DFT results

crystal  space group  case  experiment  theory  calculated band-gap energy [eV]
CdPt3O6  Cmmm  -  -  HSE  1.14
tetragonal CsBe<sub>4</sub>P<sub>3</sub>  P4/mmm  -  -  HSE  1.44
orthorhombic MgSn<sub>2</sub>S<sub>3</sub>  Immm  -  -  GGA-PBEsol  0.00
La2Zn2Sn  Immm  -  -  optB88-vdW  0.00
orthorhombic ordered Cd<sub>0.25</sub>Zn<sub>0.75</sub>Se<sub>0.25</sub>Te<sub>0.75</sub>  Amm2  +1% (010) biaxial strain  -  M08-HX  4.14
rhombohedral barium metatitanate  R-3  -  BaTiO3 (P4mm): band gap = 3.4 eV  HSE  5.25
tetragonal ordered AlP<sub>0.5</sub>As<sub>0.5</sub>  P-4m2  -3% biaxial strain in (110), no Poisson relaxation  -  LDA  1.15
monoclinic HfCuAl<sub>2</sub>  C2/m  -  -  WC  0.00
tetragonal In<sub>2</sub>PdNi  P4/mmm  -  -  HISS  0.00
wurtzite magnesium selenide  -  +0.75% (11-20) biaxial strain  unstrained MgSe (zincblende, F-43m): band gap = 4.0 eV  BEEF-vdW  2.66
rhombohedral MgGe<sub>2</sub>  R-3m  -  -  HSEsol+SOC  0.00
BaSn3Te4  Cmmm  on the lattice of BaPb3Te4  -  HSE  0.84